We ran HSE06 on r2SCAN geometries on ZnTe (F-43m) with Br on 6.25% of the Te sites (1.1×10²¹ cm⁻³) (periodic array of neutral dopants, at the undoped r2SCAN+rVV10 lattice, no spin-orbit coupling) (remark: not checked against measurements) and found that its no. of mobile electrons per dopant atom is 1 and its calculated undoped host band gap is 2.283 eV.

We ran LAK on r2SCAN geometries on Si-substituted GaSb (F-43m, Ga-site dopant fraction 6.25%, dopant concentration 1.1×10²¹ cm⁻³) (periodic array of neutral dopants, at the undoped r2SCAN+rVV10 lattice, no spin-orbit coupling) (remark: not checked against measurements) and found that its no. of mobile electrons per dopant atom is 1.

When In2O3 (Ia-3) doped with zirconium to 4.8×10²⁰ cm⁻³ (1.56% of the indium sites) (periodic array of neutral dopants, site beside 6 O, at the undoped r2SCAN lattice, site symmetry 2, no spin-orbit coupling) is calculated with LAK on r2SCAN geometries (remark: not checked against measurements; another form is close in energy, and other methods may prefer it), the no. of mobile electrons per dopant atom is 1.

We ran DFT (r2SCAN) on anatase TiO2 (I41/amd) with H at 1.56% of the O positions and a dopant density of 9.1 × 10²⁰ /cm³ (periodic array of neutral dopants, at the undoped r2SCAN lattice, no spin-orbit coupling) (remark: not checked against measurements) and found that its no. of mobile electrons per dopant atom is 1.

We ran TASK on r2SCAN geometries on Ta-doped InGaZnO4 (R3m, 11.1% of Ga sites substituted, 1.4×10²¹ cm⁻³) (crystal with Ga and Zn in separate layers, periodic array of neutral dopants, at the undoped r2SCAN lattice, site symmetry m, no spin-orbit coupling) (remark: not checked against measurements; another form is close in energy, and other methods may prefer it) and found that its no. of mobile electrons per dopant atom is 2.

When Pmc21 MgZnO2 doped with 1.3×10^21 cm^-3 Ta on Zn sites (6.25% substitution) (ordered alloy, periodic array of neutral dopants, at the undoped r2SCAN lattice, site symmetry m, no spin-orbit coupling) is calculated with TASK on r2SCAN geometries (remark: not checked against measurements; another form is close in energy, and other methods may prefer it; one dopant per cell can't show mixed charge states; dopant states pin the Fermi level, so the carrier count is an estimate), the no. of mobile electrons per dopant atom is 0.40.

We ran TASK on r2SCAN geometries on Pmc21 MgZnO2 doped with 1.3×10^21 cm^-3 Sb on Mg sites (6.25% substitution) (ordered alloy, periodic array of neutral dopants, at the undoped r2SCAN lattice, site symmetry m, no spin-orbit coupling) (remark: not checked against measurements; another form is close in energy, and other methods may prefer it; one dopant per cell can't show mixed charge states) and found that its no. of mobile electrons per dopant atom is 1.

We ran HSE06 on r2SCAN geometries on the F-43m BP host with selenium incorporated at 1.56% of the phosphorus lattice positions (6.7×10²⁰ cm⁻³) (periodic array of neutral dopants, at the undoped r2SCAN lattice, no spin-orbit coupling) (remark: not checked against measurements) and found that its no. of mobile electrons per dopant atom is 1 and its calculated undoped host band gap is 1.963 eV.

When Nb_Ti-doped cubic SrTiO3 (Pm-3m) at 3.7% Ti-site occupancy (6.2×10^20 cm^-3) (periodic array of neutral dopants, at the undoped r2SCAN lattice, no spin-orbit coupling) is calculated with DFT (r2SCAN) (remark: not checked against measurements; forms that distort the whole host were lower), the no. of mobile electrons per dopant atom is 1.

We ran TASK on r2SCAN geometries on wurtzite CdS (P63mc) with I on 6.25% of the S sites (1.2×10²¹ cm⁻³) (periodic array of neutral dopants, at the undoped r2SCAN+rVV10 lattice, no spin-orbit coupling) (remark: not checked against measurements) and found that its no. of mobile electrons per dopant atom is 1.

When InAlP2 (P-4m2) with 1.56% Se substitution for P (3.4×10²⁰ cm⁻³) (ordered alloy, periodic array of neutral dopants, at the undoped r2SCAN lattice, no spin-orbit coupling) is calculated with DFT (r2SCAN) (remark: not checked against measurements), the no. of mobile electrons per dopant atom is 1.

We ran DFT (r2SCAN) on InN (P63mc) with C on 1.39% of the In sites (4.5×10²⁰ cm⁻³) (periodic array of neutral dopants, at the undoped r2SCAN lattice, site symmetry m, no spin-orbit coupling) (remark: not checked against measurements) and found that its no. of mobile electrons per dopant atom is 1.